{"compound": "InCuSTe", "space_group": "Cc, monoclinic", "method": "PET-MAD-S 1.6 (machine-learned potential)", "bulk modulus B [GPa]": 57}
{"compound": "NiPt3Co4", "space_group": "Immm, orthorhombic", "method": "MACE-MPA-0 (machine-learned potential)", "bulk modulus B [GPa]": 228}
{"compound": "Nb2Hf2CN3", "space_group": "P2/m, monoclinic", "method": "PET-OMat-S (machine-learned potential)", "bulk modulus B [GPa]": 256}
{"compound": "Sn4AuPdAg", "space_group": "P2/m, monoclinic", "method": "PET-MAD-S 1.6 (machine-learned potential)", "bulk modulus B [GPa]": 72}
{"compound": "Cu7Ag", "space_group": "P4/mmm, tetragonal", "method": "DFT-PBEsol", "bulk modulus B [GPa]": 160}
{"compound": "Ti4NiCu", "space_group": "P4/mmm", "method": "DFT-PBEsol", "bulk modulus B [GPa]": 145}
{"compound": "CoFeSi", "space_group": "P-62m, hexagonal", "method": "PET-OMat-S (machine-learned potential)", "bulk modulus B [GPa]": 178}
{"compound": "Sn2PdAg3Zr2", "space_group": "Pn-3m, cubic", "method": "MACE-MPA-0 (machine-learned potential)", "bulk modulus B [GPa]": 113}